Formula  Space group  Case  Method  Remark  Result
B2 NiAl  Pm-3m  -  PBE  without LO-TO splitting  top optical phonon 294 cm-1
ordered Zr0.25Ti0.75O2  C2/m, #12  (001) biaxial strain, ε = +2%  PBE  -  theoretical band gap 1.9 eV
BAlAs2  P3m1, #156  -  PBEsol  -  density 4.300 g/cm³; mean distance to the nearest neighbour 2.183 Å; lattice constant a 3.660 Å; lattice constant c 6.245 Å; mean distance from the B site to its 4 nearest neighbours 2.180 Å
Pb3SnTe4  P4/mmm, #123  (001) plane strained biaxially by +2.4%, remaining dimensions unchanged  PBE  -  hole mass (harmonic mean over directions) 0.112 m_e; mean in-plane stress, positive in tension 2.329 GPa